Computed values

monoclinic RuLaBa2O6 in C2/m, #12, He_i
functional: SCAN
He binding energy (one added atom): -1.11 eV
change in cell volume induced by one extra helium atom: 4.9 Å³
difference in total cell magnetic moment (with minus without one interstitial He atom): 0.00 Bohr magnetons

triclinic Ni4CuLa5Sr5O20 in P1, #1, He_i
functional: r2SCAN meta-GGA
He binding energy (one added atom): -0.94 eV
change in cell volume induced by one extra helium atom: 3.7 Å³
difference in total cell magnetic moment (with minus without one interstitial He atom): 0.00 Bohr magnetons

orthorhombic Zr4N in Cmce, #64, He_i
functional: r2SCAN meta-GGA
He binding energy (one added atom): -2.36 eV
change in cell volume induced by one extra helium atom: 6.3 Å³
difference in total cell magnetic moment (with minus without one interstitial He atom): 0.00 Bohr magnetons

Hf3C2O in C2/m, interstitial He
functional: r2SCAN meta-GGA
remark: in a cell of 24 atoms
He binding energy (one added atom): -2.87 eV
change in cell volume induced by one extra helium atom: 5.7 Å³

rhombohedral TiHf4N5 in R-3m, #166, He_i
functional: r2SCAN meta-GGA
remark: in a cell of 30 atoms
He binding energy (one added atom): -4.05 eV
change in cell volume induced by one extra helium atom: 7.3 Å³

cubic Cu3Gd3Sb4 in I-43d, #220, He_i
functional: r2SCAN meta-GGA
He binding energy (one added atom): -2.07 eV
change in cell volume induced by one extra helium atom: 14.3 Å³
difference in total cell magnetic moment (with minus without one interstitial He atom): 0.00 Bohr magnetons

tetragonal ThLa4N5 in I4/m, #87, He_i
functional: r2SCAN meta-GGA
He binding energy (one added atom): -1.43 eV
change in cell volume induced by one extra helium atom: 4.7 Å³
difference in total cell magnetic moment (with minus without one interstitial He atom): 0.00 Bohr magnetons

monoclinic Au5Pd7 in C2/m, #12, He_i
functional: r2SCAN meta-GGA
He binding energy (one added atom): -3.03 eV
change in cell volume induced by one extra helium atom: 9.6 Å³
difference in total cell magnetic moment (with minus without one interstitial He atom): 0.00 Bohr magnetons

tetragonal Cu4CaP2 in P4_2/mnm, #136, He_i
functional: r2SCAN meta-GGA
remark: in a cell of 28 atoms
He binding energy (one added atom): -2.15 eV
change in cell volume induced by one extra helium atom: 7.1 Å³

cubic In2O3, He_i
functional: r2SCAN meta-GGA
He binding energy (one added atom): -0.95 eV
change in cell volume induced by one extra helium atom: 2.4 Å³
difference in total cell magnetic moment (with minus without one interstitial He atom): 0.00 Bohr magnetons

Ti2GeSi in P21/m, interstitial He
functional: r2SCAN meta-GGA
He binding energy (one added atom): -3.62 eV
change in cell volume induced by one extra helium atom: 7.8 Å³
difference in total cell magnetic moment (with minus without one interstitial He atom): 0.00 Bohr magnetons

hexagonal Sc3GeN2 in P6_3/mmc, #194, He_i
functional: r2SCAN meta-GGA
He binding energy (one added atom): -2.26 eV
change in cell volume induced by one extra helium atom: 7.6 Å³
difference in total cell magnetic moment (with minus without one interstitial He atom): 0.00 Bohr magnetons

orthorhombic Ni5LaGe3 in Cmcm, #63, He_i
functional: r2SCAN meta-GGA
He binding energy (one added atom): -2.08 eV
change in cell volume induced by one extra helium atom: 5.9 Å³
difference in total cell magnetic moment (with minus without one interstitial He atom): 0.00 Bohr magnetons

WC-type HfS in P-6m2, #187, He_i
functional: r2SCAN meta-GGA
remark: in a cell of 12 atoms
He binding energy (one added atom): -3.16 eV
change in cell volume induced by one extra helium atom: 6.9 Å³

hexagonal InSc2N in P6_3/mmc, #194, He_i
functional: r2SCAN meta-GGA
He binding energy (one added atom): -2.05 eV
change in cell volume induced by one extra helium atom: 5.2 Å³
difference in total cell magnetic moment (with minus without one interstitial He atom): 0.00 Bohr magnetons

Cr3Si-type RhNb3, He_i
functional: r2SCAN meta-GGA
remark: in a cell of 16 atoms
He binding energy (one added atom): -3.66 eV
change in cell volume induced by one extra helium atom: 5.3 Å³

cubic TaGe in P2_13, #198, He_i
functional: r2SCAN meta-GGA
He binding energy (one added atom): -3.58 eV
change in cell volume induced by one extra helium atom: 6.7 Å³
difference in total cell magnetic moment (with minus without one interstitial He atom): 0.00 Bohr magnetons

rhombohedral GaInO2 in R-3m, #166, He_i
functional: r2SCAN meta-GGA
He binding energy (one added atom): -2.18 eV
change in cell volume induced by one extra helium atom: 6.0 Å³
difference in total cell magnetic moment (with minus without one interstitial He atom): 0.00 Bohr magnetons

orthorhombic Ni2Si, He_i
functional: r2SCAN meta-GGA
He binding energy (one added atom): -4.62 eV
change in cell volume induced by one extra helium atom: 12.8 Å³
difference in total cell magnetic moment (with minus without one interstitial He atom): 0.00 Bohr magnetons

TaMo4 in I4/mmm, interstitial He
functional: r2SCAN meta-GGA
remark: in a cell of 20 atoms
He binding energy (one added atom): -4.99 eV
change in cell volume induced by one extra helium atom: 6.3 Å³

orthorhombic Hg2MgSe3 in Imm2, #44, He_i
functional: r²SCAN+rVV10
He binding energy (one added atom): -0.39 eV
change in cell volume induced by one extra helium atom: 2.8 Å³
difference in total cell magnetic moment (with minus without one interstitial He atom): 0.00 Bohr magnetons

Zr3InN in Cmcm, interstitial He
functional: r2SCAN meta-GGA
remark: in a cell of 20 atoms
He binding energy (one added atom): -2.47 eV
change in cell volume induced by one extra helium atom: 5.6 Å³

orthorhombic IrY3O in Cmcm, #63, He_i
functional: r2SCAN meta-GGA
He binding energy (one added atom): -1.68 eV
change in cell volume induced by one extra helium atom: 14.2 Å³
difference in total cell magnetic moment (with minus without one interstitial He atom): 0.00 Bohr magnetons

tetragonal RhMg2 in I4/mmm, #139, He_i
functional: r2SCAN meta-GGA
remark: in a cell of 15 atoms
He binding energy (one added atom): -2.23 eV
change in cell volume induced by one extra helium atom: 18.2 Å³